1. clean Al(110) + 2.2 Cl/nm², recoil ejection of Cl from the surface, topmost Cl, bonded to 1 surface Al atom, initial velocity along the outward normal, 0.90 nm² supercell, T = 0 K: PBEsol on r2SCAN geometries (remark: the same calculation in r2SCAN missed its lab check on differences between elements' cohesive energies) E_removal (neutral Cl to infinite separation, unrelaxed) 3.94 eV
2. initially unterminated α-Al2O3(0001) carrying O-to-2 F replacements at 0.7 per nm², recoil ejection of AlF from the surface, AlF given 15.34 eV along the outward surface normal as one unit, bound to the surface by 2 Al-O and 1 Al-F bonds, Al 1.63 Å beneath the top atom, 1.37 nm² cell, T = 0 K, one MD run: r2SCAN molecular dynamics normal translational energy of AlF at t = 6.76 fs 13.27 eV, normal translational energy of AlF at t = 13.87 fs 9.30 eV, normal translational energy of AlF at t = 23.78 fs 4.82 eV, normal translational energy of AlF at t = 35.99 fs 2.88 eV, normal translational energy of AlF at t = 52.59 fs 1.45 eV, normal translational energy of AlF at t = 74.12 fs 1.11 eV
3. P migration (inward) at tetragonal MoSi2(112) (Si termination), 1.2 P nm⁻², initial state: lowest-energy site ≤ 2.15 Å deep, final state: lowest-energy site 2.15–4.3 Å deep: rev-vdW-DF2 (remark: not checked against measurements; a host atom moved far off its site; metastable, as a structure with a displaced host atom lies over 1 eV lower; the saddle leads to a state with a displaced host atom; not the effective barrier, as the route passes a lower minimum that would trap the atom) saddle-point energy relative to the initial site, ZPE not included 1.55 eV
4. hafnium zirconium oxide HfZrO4 in Pc, C–W defect pair (C_O–W_Hf), polar orthorhombic phase, Hf and Zr in alternate (001) planes, charge +1, spin 1/2, on the O site with 2 Hf and 1 Zr at a mean 2.11 Å, about C1 symmetry, nucleus: Hf with 6 O at 2.03 to 2.23 Å and 1 C at 2.36 Å, 2.36 Å from the atom with the most spin: PBEsol on HSE06 geometries (remark: this charge is never the stable one) atomic spin population (Voronoi partitioning) -0.002 electrons
5. diffusion of the Co vacancy along the Σ11 (113)[1-10] symmetric tilt grain boundary in fluorite CoSi2: DFT (r2SCAN) (remark: not checked against measurements) E_seg relative to the same defect in bulk CoSi2 (negative = bound) -1.74 eV
6. adsorbate-free In0.5Ga0.5As(110), etch step (*As)(*Br)GaBr2 → the surface without it + GaBr3(g) (GaBr3 leaving; once the site has reacted with 3 Br2), cell area 1.46 nm²: HSE06-D3(BJ)//r2SCAN+rVV10 (remark: not checked against measurements; the alloy is an ordered stand-in) ΔE for the reaction giving separated products 1.43 eV
7. amorphous In-Ga-Zn-O (In:Ga:Zn = 1:4:1), O atom (bonded to 1 In, 1 Ga and 1 Zn; 3.18 Å from the defect) at an O vacancy (charge 0; the missing O was bonded to 1 Ga and 2 Zn; nearest metals Zn at 1.5 Å, Ga at 1.7 Å, Zn at 1.9 Å, Ga at 3.2 Å and In at 3.6 Å): DFT (r2SCAN) (remark: such values missed their lab check; a learned potential made the glass; includes a lasting rearrangement of the glass) ¹⁷O quadrupolar coupling constant C_Q 3.83 MHz, EFG asymmetry parameter η 0.56
8. 4H-SiC, Ag atom occupying a Si lattice site, 4H polytype, charge 0, spin 3/2, on the hexagonal site of Si, about C3v symmetry, nucleus: C with 4 Si at 1.87 to 1.89 Å, 4.78 Å from the atom with the most spin, mean of 6 alike: hybrid DFT (HSE06) isotropic ¹³C hyperfine coupling constant 4.28 MHz, ¹³C anisotropic hyperfine parameter b (A∥ = a + 2b) 1.63 MHz, atomic spin population (Voronoi partitioning) 0.042 electrons, Ns↑ − Ns↓ in the atom's PAW sphere 0.003 electrons, site-projected net spin of p character (PAW sphere) 0.025 electrons
9. amorphous indium gallium oxide with an atomic In:Ga ratio of 1:1, O atom (bonded to 1 In and 2 Ga; 3.59 Å from the defect) at an O vacancy (charge +2; the missing O was bonded to 1 In and 2 Ga; nearest metals Ga at 2.2 Å, Ga at 2.3 Å, In at 2.5 Å, Ga at 2.8 Å and Ga at 3.6 Å): DFT (r2SCAN) (remark: not checked against measurements; a learned potential made the glass; without the cell's charged background, about 0.2 eV higher per unit of positive charge; with the core hole its sign may differ) initial-state contribution to the O 1s binding energy shift from the average over O atoms in the defect-free film 0.39 eV, initial-state O 1s core-level binding energy shift relative to the same atom in the defect-free structure 0.09 eV
10. Ru-Al compound RuAl in Pm-3m, cleavage along a (110) plane doped with Si at Ru sites, 1.99 Si/nm² (1 per 4 in-plane primitive cells), charge-neutral cell, cleavage between planes 2.11 Å apart, Ru and Al outermost on both faces, Si in the intact crystal before cleaving: DFT (r2SCAN) (remark: r2SCAN probably overstates the clean faces' magnetism) Bader charge on Si -0.78 e, shortest Si-Al interatomic distance 2.725 angstrom, sheet-normal dilatation 0.02 angstrom
11. TiCl(OH)3(H2O)2⁻ (aq), distorted octahedral, S = 1/2: B3LYP-D4/C-PCM with no outer waters highest normal-mode frequency (harmonic) 3830 cm-1
12. ZrO2 (polar orthorhombic Pca2₁) doped with Sr on 6.25% of the cation sublattice and charge-balanced by vacancies on 3.12% of O sites, film constrained in plane to the (111) net of the polar phase, biaxially strained by 0%, own lowest-energy orientation, alloy modeled by one Zr30Sr2O62 SQS: HSE06 on r2SCAN+rVV10 geometries (remark: not checked against measurements) HOMO offset relative to the polar Pca2_1 film, with levels aligned at the anions 0.00 eV, CBM relative to the polar Pca21 film's CBM, anion-aligned 0.00 eV
13. bare (-111) surface of monoclinic ZrO2, Cl atom (bonded to Ti) of intact adsorbed TiCl4, 0.75 nm⁻² coverage: r2SCAN ΔSCF on r2SCAN+rVV10 geometries (remark: its lab check passed, but had no case like this) Cl 2p3/2 binding energy (referenced to the vacuum level of the adsorbate-free surface, calibrated to one measured line) 204.16 eV
14. Ge(111), with one H on each top Ge atom, etch step (*Ge)2GeF2 + HF(g) + H2O(g) → (*Ge)GeF3 + *GeH + H2O(g) (HF breaking the Ge-Ge back bond, with H2O as the proton's relay; once the site has reacted with 1 HF), 1.25 nm² cell: HSE06-D3(BJ)//r2SCAN+rVV10 (remark: its k-points omit Γ, so the gap may be too wide) vacuum-referenced energy of the slab's lowest unoccupied state after reaction and desorption of any volatile product -3.79 eV
15. aqueous reaction of H3PO4 with Si(NH2)3–NH2 (a molecular model of silicon nitride) to cleave the Si–N linkage, 1 M etchant, 4 more waters treated explicitly, associative channel, distinct from the lowest-lying path found: ωB97M-V/SMD//B3LYP-D4 (remark: this method missed its lab check; rough, as a constrained structure stands in for a saddle; ωB97M-V's Si-N barriers are far below those from measured etch rates) Gibbs free energy barrier at 25 °C (largest rise from the reactants or any preceding minimum) 49.6 kJ mol⁻¹
16. the reaction HCOOH* + O* → HCOO* + OH* on Ru(10-15) precovered with 8.9 O per nm², 1.35 nm² cell: RPBE//rev-vdW-DF2 (remark: the layer rearranges into a higher form than its reference, and a lower one may exist; the search may have missed a lower arrangement of the layer; a lower minimum lies just before the saddle) barrier height from the separately adsorbed reactants 0.03 eV
17. tin sulfide SnS2 in P-3m1, decohesion between adjacent (0001) planes, 1T polytype, cleaved between atomic planes 3.03 Å apart, S-terminated on both sides: r2SCAN+rVV10 unrelaxed separation energy at an opening displacement of 0.15 Å 0.005 J/m^2, unrelaxed separation energy at an opening displacement of 0.3 Å 0.017 J/m^2, unrelaxed separation energy at an opening displacement of 0.45 Å 0.033 J/m^2, unrelaxed separation energy at an opening displacement of 0.6 Å 0.051 J/m^2, unrelaxed separation energy at an opening displacement of 0.74 Å 0.069 J/m^2, unrelaxed separation energy at an opening displacement of 0.8 Å 0.076 J/m^2
18. amorphous gallium zinc oxide with an atomic Ga:Zn ratio of 1:1, O atom (neighbours Ga at 1.94 Å (which has 4 O), Zn at 2.01 Å (4 O), Zn at 2.04 Å (4 O), Ga at 2.14 Å (4 O); 2.61 Å from the defect) at an O vacancy (charge 0; the missing O was bonded to 3 Ga; nearest metals Ga at 1.6 Å, Ga at 1.7 Å, Ga at 2.4 Å, Zn at 3.0 Å and Zn at 3.4 Å), broadening width 1 eV, energies corrected to reproduce the experimental peak in ZnO: r2SCAN with a full core hole (remark: such values missed their lab check; a learned potential made the glass) onset energy of the oxygen K-edge NEXAFS spectrum at the 0.25 Mb level 532.34 eV, centroid energy of the O K-edge absorption spectrum between 528 and 548 eV 538.69 eV, energy position of peak 1 of 2 in the O K-edge X-ray absorption near-edge structure 533.9 eV, energy position of oxygen K-edge XANES peak 2 of 2 543.1 eV
19. aqueous scission of the silicon–nitrogen bond in Si(OH)3-NHSi(CH3)3 (a molecular model for SiCN) by HF in the presence of H3O⁺, with 3 extra water molecules treated explicitly, 1 mol L⁻¹ preassembled etchant, via an associative pathway: ωB97M-V/SMD//B3LYP-D4 (remark: this method missed its lab check; ωB97M-V's Si-N barriers are far below those from measured etch rates) gas-phase electronic contribution to ΔG‡ at 25 °C 68.5 kJ mol⁻¹, implicit solvation contribution to the free energy barrier at 25 °C -32.8 kJ mol⁻¹, zero-point energy contribution to the Gibbs free energy of activation at 25 °C -5.8 kJ mol⁻¹, thermal enthalpy term ΔH‡_therm of the Gibbs energy of activation at 25 °C -0.2 kJ mol⁻¹, −TΔS‡ at 25 °C 0.9 kJ mol⁻¹
20. bare Rh(111), C atom (in CH3; bonded to 3 H, and to 2 Rh of the surface) of the adsorbed product of the step OMe* → O* + CH3* (earlier: OMe is adsorbed alone), coverage 1.01 per nm²: RPBE ΔSCF on r2SCAN+rVV10 geometries (remark: not checked against measurements; the product may have lower forms) core-level C 1s binding-energy shift (relative to C bonded to 3 H and O in gaseous MeOH, after adding the adsorbate-free surface's work function) -3.94 eV
21. amorphous In-Ga-Zn-O (In:Ga:Zn = 1:1:2), Zn atom (bonded to 4 O; 2.71 Å from the defect) at interstitial H (charge -1; as a hydroxyl; nearest metals Zn at 2.4 Å, Zn at 2.5 Å, Zn at 2.6 Å, Zn at 2.7 Å and In at 2.8 Å): DFT (r2SCAN) (remark: not checked against measurements; a learned potential made the glass; it may ionize in a larger cell; metals trap two of the electrons, and in HSE06 such forms are almost never as stable as charge +1; without the cell's charged background, about 0.2 eV higher per unit of positive charge; with the core hole its sign may differ) initial-state contribution to the Zn 1s binding energy shift from the average over Zn atoms in the defect-free film 0.10 eV, initial-state Zn 1s core-level binding energy shift relative to the same atom in the defect-free structure 0.01 eV
22. Bi at the Σ11 (332)[1-10] symmetric tilt grain boundary in fcc Cu, one solute atom per 1.20 nm²: DFT (PBEsol) (remark: the same calculation in r2SCAN missed its lab check) solute segregation energy to the lowest-energy site from a substitutional site in bulk Cu (negative if bound) -1.14 eV
23. beta-Ga2O3 in C2/m, Al–O defect pair (Al_Ga–O_i), charge +1, at a 6-fold site of Ga and a 3-fold site of O, C1 symmetry, atom: the defect's O, with 1 O and 1 Al as neighbours: DFT (r2SCAN) angle between the adjacent O–O and O–Al bonds 122 degrees
24. Si dangling bond back-bonded to one Ge, one O and one Si near the interface of HfO2/SiO2 on Si0.5Ge0.5(001) pseudomorphically strained to Si, 0.7 Å into the Si0.5Ge0.5 from interface 1, the upper (001) face of Si0.5Ge0.5 against SiO2, total charge 0, reaction: Si-H → bare Si + H in a nearby bond: DFT (r2SCAN) (remark: one path at one site in one model; only H's modes are counted; the same calculation in HSE06 missed its lab check) ZPE correction to Ea,fwd with ordinary hydrogen (protium) -0.077 eV, ΔE_ZPE‡ (forward, D) -0.054 eV, ZPVE correction to the reverse reaction barrier with H -0.056 eV, ZPE(transition state) − ZPE(final state) for deuterium -0.040 eV, change in reaction energy due to zero-point energy, for hydrogen -0.021 eV, ZPE(final state) − ZPE(initial state), D isotope -0.015 eV
25. amorphous In-Ga-Zn-O (In:Ga:Zn = 1:1:4), 12 In atoms, sample 5, generated by quenching, no defect introduced: r2SCAN with semicore states (remark: such values missed their lab check, which had only other elements; a learned potential made the glass) average magnitude of the ¹¹⁵In quadrupole coupling constant C_Q over all In atoms 188 MHz, mean absolute ¹¹⁵In quadrupolar coupling constant C_Q over the 8 sites coordinated by 5 O atoms 194 MHz, mean absolute ¹¹⁵In quadrupolar coupling constant C_Q over the 3 sites coordinated by 6 O atoms 169 MHz
26. the reaction Si3H8* → SiH3SiH2SiH2* + H* on Si-terminated Mo3Si(110) precovered with 14.8 F per nm², 1.35 nm² cell: harmonic transition-state theory on RPBE//rev-vdW-DF2 (remark: the surface itself rearranges; the layer rearranges into a lower form than its reference; it may split as it lands; the layer has a lower arrangement that the search missed; counts from the reactant's rearranged layer; the top may be too high, as its layer is in a higher form than the reactant's; may include a further rebuilding of the surface; the reactant is unbound in this method, so this means little) log10 of the forward rate coefficient in s⁻¹ at 200 °C -2.4, log10 of the forward rate coefficient in s⁻¹ at 300 °C -0.1, log10 of the forward rate coefficient in s⁻¹ at 400 °C 1.6
27. gaseous Ni(EtCp)2, name: bis(ethylcyclopentadienyl)nickel: G0W0@ωB97X-D3(BJ)//ωB97X-D3(BJ) (remark: not checked against measurements) vertical ionization energy from occupied level 31 (counted from the HOMO, degenerate levels as one) 17.8 eV, vertical ionization energy from occupied level 32 (counted from the HOMO, degenerate levels as one) 20.3 eV, vertical ionization energy from occupied level 33 (counted from the HOMO, degenerate levels as one) 22.1 eV, vertical ionization energy from occupied level 34 (counted from the HOMO, degenerate levels as one) 24.5 eV, vertical ionization energy from occupied level 35 (counted from the HOMO, degenerate levels as one) 26.8 eV
28. clean (100) surface of TiN, reaction TiCl3* → TiCl2* + Cl* (further dissociation; following TiCl4 → TiCl3* + Cl*; the grafted Ti is bonded to one N of the surface), 1.16 nm² supercell: rev-vdW-DF2//r2SCAN+rVV10 (remark: not checked against measurements) energy barrier 1.10 eV, reverse activation energy 0.19 eV
29. pristine monoclinic HfO2(001), etch step Cl2(g) → Cl (on 1 Hf and 1 O) + Cl (on 2 Hf), with the surface's Hf-O formed, and Hf-O parted (Cl2 breaking its Cl-Cl bond), 1.06 nm² supercell: ωB97M-V//r2SCAN+rVV10 (remark: not checked against measurements; a barrierless path may exist; a higher saddle may lie on the way; the saddle covers only a later part of the step; the saddle covers only part of the step; the saddle may be that of another motion; the surface is metastable, as it has a lower form) reverse activation energy 0.44 eV
30. magnesium zinc selenide MgZn3Se4 in P-43m, N atom occupying a Se lattice site, chemically ordered alloy: DD-RSH-CAM (remark: a lower state may be missing; a further charge may be stable; this method missed its lab check) lowest thermodynamically stable charge state -1 e
31. α-cristobalite SiO2(101) with 4.9 single silanols per nm², band of the bend of OH bonded to Hf and Sn (mixed with the Sn-O stretch of OH bonded to Hf and Sn; the lower in wavenumber of 2 such; one mode per cell) at the reacting site after the step Sn-O-H* + HfCl4 → Sn-O-HfCl3* + HCl (earlier: SnCl4 binds at O-H and loses Cl as HCl, then H2O replaces the grafted group's Cl with OH, releasing HCl (three times)), 1.6 nm² cell: rev-vdW-DF2 (remark: such values missed their lab check in r2SCAN+rVV10; the product may have lower forms; less sure, as it couples to atoms that were held) band position (harmonic approximation) 425 cm-1
32. (Ca, Ti)-codoped w-Al0.75Sc0.25N with Ca on 8.33% and Ti on 8.33% of cation sites, 0 GPa, one Al28Sc12Ti4Ca4N48 quasirandom supercell, lowest of the unconstrained ferroelectric switching paths found, 48 formula units: DFT (PBEsol) (remark: not checked against measurements) activation barrier for ferroelectric switching 53.5 meV per formula unit